First-principles data

Q: What does TASK on r²SCAN geometries give for ZnSe (F-43m) with P on 6.25% of the Se sites (1.4×10²¹ cm⁻³) (periodic array of neutral dopants, at the undoped r2SCAN lattice, no spin-orbit coupling) (remark: the same calculation in HSE06 missed its lab check)?
A: The rise of the absorption edge (undoped host with as many holes in rigid bands) is 0.425 eV, the optical effective mass (undoped host with as many holes in rigid bands) is 0.716 m_e and the unscreened plasma energy (undoped host with as many holes in rigid bands) is 1.63 eV.

Q: What does RPBE on r²SCAN geometries give for the recoil ejection of HfCl from the surface of HfO₂(-111) in its monoclinic phase, terminated by 2.3 terminal and 2.3 bridging OH per square nanometre, with OH then replaced by Cl at a density of 3.1 per square nanometre (collective outward-normal kick to HfCl including bridging ligands, 6 Hf-O, 1 Hf-Cl and 1 Cl-Hf surface bonds, Hf 2.51 Å below the highest atom, 1.31 nm² cell, 0 K) (remark: not checked against measurements)?
A: The frozen-atom removal energy (to take neutral HfCl far away with every atom frozen) is 18.85 eV.